LDA on PBEsol geometries run on CoAl (Pm-3m), randomly placed interstitial C atoms, 11.8 per 100 lattice sites, begun with parallel moments (remark: a cell changed shape, which a film might not allow; not fully relaxed) finished: DOS at EF = 0.71 states/(eV atom)
harmonic transition-state theory on RPBE//rev-vdW-DF2 run on formation of CH2OH* and H* from CH3OH* on the Ru(0001) slab with Cp preadsorbed at a surface density of 1.3 nm⁻², 1.59 nm² cell finished: log10 of the rate constant of the forward reaction in s⁻¹ at 200 °C = 3.7, log10 of the rate constant of the forward reaction in s⁻¹ at 300 °C = 5.2, log10 of the rate constant of the forward reaction in s⁻¹ at 400 °C = 6.2, log10 of the reverse rate constant in s⁻¹ at 300 °C, per site at unit coverages = 5.4
r2SCAN+rVV10 run on three-coordinated Si defect (2 × Si, 1 × O neighbors) near the interface of Si(001) with Al2O3, 0.6 Å into the Si from interface 2, the lower (001) face of Si against Al2O3, total charge 0, reaction: Si-F + H2O → Si-OH + HF (remark: one path at one site in one model; an end point may not be fully relaxed; the path dips below its end; not checked against measurements) finished: product-state energy referenced to the isolated neutral passivated defect and gaseous H2O = 0.17 eV
HSE06-D3(BJ)//r2SCAN+rVV10 run on hydrogen-terminated diamond(100) (2×1), a single H on every dimer atom, etch step F2(g) → 2 F (near the surface, with no covalent bond to it), with none of the surface's bonds parted, where those two aren't free atoms, but lie 1.9 Å apart as the molecule's anion (the first reaction of F2 near the C-C dimer bond of (*C)2(*CH)CH), 1.01 nm² cell (remark: not checked against measurements; its electronic state is in doubt; the gas has taken charge in one state, which semilocal DFT tends to put too low) finished: energy of reaction, separated reactants to product = 0.32 eV
GGA-PBEsol run on hydroxylated α-Al2O3(0001) slab bearing 15.3 bridging OH per square nanometer of surface, band of the O-H stretch of OH bonded to Mo (one mode per cell) at the reacting site after the step O-MoCl4* + H2O → O-MoCl3(OH)* + HCl (earlier: MoCl5 binds at O-H and loses Cl as HCl), 1.4 nm² cell (remark: the product may have lower forms) finished: average bond length for the stretching mode = 0.981 angstrom
optB86b-vdW on r2SCAN geometries run on Ta2C (P-3m1), dissolved Ti, rich limits set by the pure elements or spontaneous vacancies, ignoring other compounds (remark: not checked against measurements; a lower, disordered structure isn't counted; this route is in doubt) finished: equilibrium interstitial diffusion activation energy Q in the Ta-rich limit, measured from its lowest-energy site = 8.93 eV, equilibrium interstitial diffusion activation energy Q in the C-rich limit, measured from its lowest-energy site = 9.92 eV
rev-vdW-DF2 run on adsorbed CH2CH on Al-terminated Ni2Al3(10-11) finished: net adsorbate charge (Bader partitioning of the electron density) = -2.19 e, Δφ on adsorption at 1.21 nm² per adsorbate = -0.10 eV, highest-frequency harmonic mode of the adsorbate = 2898 cm⁻¹
r²SCAN run on •Si≡C_3 centre near the polar-face 4H-SiC/SiO2 interface, 0.8 Å into the 4H-SiC from interface 1, the Si face, (0001), of 4H-SiC against SiO2, total charge +1, reaction: Si-F → bare Si + F in a nearby bond (remark: one path at one site in one model; the bonds that change differ from those named; not checked against measurements) finished: backward barrier = 1.94 eV
PBEsol (partly with r2SCAN force constants) + T-matrix and Boltzmann transport run on InP, Ni-for-In substitution (NiIn), charge -1, 2 unpaired electrons, no free-carrier scattering, 1e20 defects/cm³ (remark: the same calculation in r2SCAN missed its lab check on dopants that give free carriers; the defect's scattering is probably a little low; leaves out scattering by the defect's spin or reorientation; from a small supercell, whose images affect the defect strongly; sensitive to a small gap between the defect's levels) finished: loss of lattice thermal conductivity (LTC) at room temperature = 76 %, added lattice thermal resistivity Δ(1/κL) at room temperature = 61 m K/kW
r2SCAN molecular dynamics run on monoclinic HfO2(-111), starting from the bare surface, with 2 Br put in place of O at 3.1 per nm², recoil ejection of Hf from the surface, kick along the outward normal to the Hf atom, which has 5 Hf-O and 2 Hf-Br bonds to the surface and lies 2.43 Å below the highest atom, 1.31 nm² cell at 0 K, one trajectory after a recoil of 18.24 eV (remark: may be off, as the trajectory didn't conserve energy well) finished: potential energy change at 13.35 fs = 2.09 eV, potential energy change at 24.68 fs = 4.85 eV, potential energy change at 40.73 fs = 6.74 eV, potential energy change at 58.73 fs = 8.58 eV, potential energy change at 85.73 fs = 11.32 eV, potential energy change at 121.73 fs = 12.28 eV
r²SCAN run on TiN (Fm-3m), ordered alloy formed by replacing 1 out of every 8 Ti atoms with Al, neutral Ti7AlN8 cell of symmetry Fm-3m, in tension along [100], other stresses relaxed finished: transverse strain along [010] at 1% tensile strain = -0.2 %, transverse strain along [010] at 2.5% tensile strain = -0.4 %, transverse strain along [010] at 5% tensile strain = -0.9 %, transverse strain along [010] at 7.5% tensile strain = -1.2 %, transverse strain along [010] at 10% tensile strain = -1.5 %, transverse strain along [010] at 12.5% tensile strain = -1.8 %
HSE run on cristobalite-like GeSe2 (I-42d), Ga-for-Ge substitution (GaGe), with the pure elements as reservoirs (remark: not checked against measurements) finished: energy of formation for net charge +1 with the electron chemical potential at the VBM = -0.18 eV